DFT results

crystal, case, functional, remark, result
"m-Hf0.5Zr0.5O2 (-111) slab in vacuum (P21/c, 5 cation layers)", "interleaved Hf and Zr planes, top and bottom surfaces each with 1 NH3 adsorbed per 44 Å² cell", r2SCAN+rVV10, not checked against measurements, "mean cation–anion bond length in cation layer 1 (numbered from the surface, average of the two faces) 2.132 angstrom; mean cation–anion bond length in cation layer 2 (numbered from the surface, average of the two faces) 2.135 angstrom; mean cation–anion bond length in cation layer 3 (numbered from the surface, average of the two faces) 2.135 angstrom"
a free-standing (100) film of 9 cation layers cut from rock salt (Fm-3m) MgO, bare, r2SCAN+rVV10, not checked against measurements, "mean cation–anion bond length in cation layer 1 (numbered from the surface, average of the two faces) 2.091 angstrom; mean cation–anion bond length in cation layer 2 (numbered from the surface, average of the two faces) 2.097 angstrom; mean cation–anion bond length in cation layer 3 (numbered from the surface, average of the two faces) 2.093 angstrom; mean cation–anion bond length in cation layer 4 (numbered from the surface, average of the two faces) 2.093 angstrom; mean cation–anion bond length in cation layer 5 (numbered from the surface, average of the two faces) 2.093 angstrom"
"antipolar o-HfO2 (211) film (Pbca, freestanding, 5 cation layers thick)", "ε∥ = +3% (biaxial), both faces clean, (hkl) in the 10.0 × 5.2 × 5.0 Å setting", r2SCAN+rVV10, not checked against measurements, average nearest-neighbour bond length in cation plane 1 starting from the higher-vacuum-level face 2.106 angstrom; average nearest-neighbour bond length in cation plane 2 starting from the higher-vacuum-level face 2.153 angstrom; average nearest-neighbour bond length in cation plane 3 starting from the higher-vacuum-level face 2.146 angstrom; average nearest-neighbour bond length in cation plane 4 starting from the higher-vacuum-level face 2.132 angstrom; average nearest-neighbour bond length in cation plane 5 starting from the higher-vacuum-level face 2.088 angstrom
freestanding anatase-phase (I41/amd) TiO2 nanosheet with (100) faces and 8 cation layers, "(2×1) surface cell of 72 Å², 2 NH3 adsorbed per side", r2SCAN+rVV10, not checked against measurements, "mean cation–anion bond length in cation layer 1 (numbered from the surface, average of the two faces) 1.917 angstrom; mean cation–anion bond length in cation layer 2 (numbered from the surface, average of the two faces) 1.952 angstrom; mean cation–anion bond length in cation layer 3 (numbered from the surface, average of the two faces) 1.940 angstrom; mean cation–anion bond length in cation layer 4 (numbered from the surface, average of the two faces) 1.946 angstrom"
a free-standing (0001) film of 4 cation layers cut from wurtzite (P63mc) GaN, "2×2 cell, with 3 × (F⁻ added on the positive face and H⁺ added on the negative face) per 35 Å² cell", r2SCAN+rVV10, not checked against measurements, mean bond length in cation plane 1 from the P+ surface 1.981 angstrom; mean bond length in cation plane 2 from the P+ surface 1.950 angstrom; mean bond length in cation plane 3 from the P+ surface 1.949 angstrom; mean bond length in cation plane 4 from the P+ surface 1.937 angstrom
a free-standing (111) film of 5 cation layers cut from monoclinic (P21/c) ZrO2, with 5 H2O taken up on each face per 49 Å² cell, r2SCAN+rVV10, not checked against measurements, "mean cation–anion bond length in cation layer 1 (numbered from the surface, average of the two faces) 2.147 angstrom; mean cation–anion bond length in cation layer 2 (numbered from the surface, average of the two faces) 2.140 angstrom; mean cation–anion bond length in cation layer 3 (numbered from the surface, average of the two faces) 2.141 angstrom"
substrate-free film of 8 cation layers cut parallel to (10-10) from a wurtzite-type AlN crystal (P63mc), clean slab, r2SCAN+rVV10, not checked against measurements, "mean cation–anion bond length in cation layer 1 (numbered from the surface, average of the two faces) 1.840 angstrom; mean cation–anion bond length in cation layer 2 (numbered from the surface, average of the two faces) 1.888 angstrom; mean cation–anion bond length in cation layer 3 (numbered from the surface, average of the two faces) 1.888 angstrom; mean cation–anion bond length in cation layer 4 (numbered from the surface, average of the two faces) 1.888 angstrom"
"a free-standing (110) film of 8 cation layers cut from cubic (fluorite, Fm-3m) CeO2", with 2 × (O added as a peroxide) on each face per 42 Å² cell, r2SCAN+rVV10, not checked against measurements, "mean cation–anion bond length in cation layer 1 (numbered from the surface, average of the two faces) 2.290 angstrom; mean cation–anion bond length in cation layer 2 (numbered from the surface, average of the two faces) 2.365 angstrom; mean cation–anion bond length in cation layer 3 (numbered from the surface, average of the two faces) 2.348 angstrom; mean cation–anion bond length in cation layer 4 (numbered from the surface, average of the two faces) 2.349 angstrom"
substrate-free film of 4 cation layers cut parallel to (10-10) from a wurtzite-type ZnO crystal (P63mc), clean slab, r2SCAN+rVV10, not checked against measurements, "mean cation–anion bond length in cation layer 1 (numbered from the surface, average of the two faces) 1.922 angstrom; mean cation–anion bond length in cation layer 2 (numbered from the surface, average of the two faces) 1.968 angstrom"
free-standing (01-11) film of 6 cation layers cut from hexagonal (P-3m1) La2O3, "ε∥ = -2% (biaxial), both faces clean, (hkl) in the 3.9 × 3.9 × 6.1 Å setting", r2SCAN+rVV10, not checked against measurements, "mean cation–anion bond length in cation layer 1 (numbered from the surface, average of the two faces) 2.408 angstrom; mean cation–anion bond length in cation layer 2 (numbered from the surface, average of the two faces) 2.440 angstrom; mean cation–anion bond length in cation layer 3 (numbered from the surface, average of the two faces) 2.439 angstrom"
free-standing rutile (P42/mnm) SnO2(110) slab with 4 cation layers, "2 × (NH in place of O) per 43 Å² on each face, 2×1 supercell", r2SCAN+rVV10, not checked against measurements, "mean cation–anion bond length in cation layer 1 (numbered from the surface, average of the two faces) 2.073 angstrom; mean cation–anion bond length in cation layer 2 (numbered from the surface, average of the two faces) 2.062 angstrom"
substrate-free film of 10 cation layers cut parallel to (001) from crystalline GeO2 of the α-PbO2 structure type (Pbcn), "4.3 x 5.3 x 4.8 Å reference cell for hkl, uncovered surfaces", r2SCAN+rVV10, not checked against measurements, "mean cation–anion bond length in cation layer 1 (numbered from the surface, average of the two faces) 1.780 angstrom; mean cation–anion bond length in cation layer 2 (numbered from the surface, average of the two faces) 1.883 angstrom; mean cation–anion bond length in cation layer 3 (numbered from the surface, average of the two faces) 1.889 angstrom; mean cation–anion bond length in cation layer 4 (numbered from the surface, average of the two faces) 1.891 angstrom; mean cation–anion bond length in cation layer 5 (numbered from the surface, average of the two faces) 1.890 angstrom"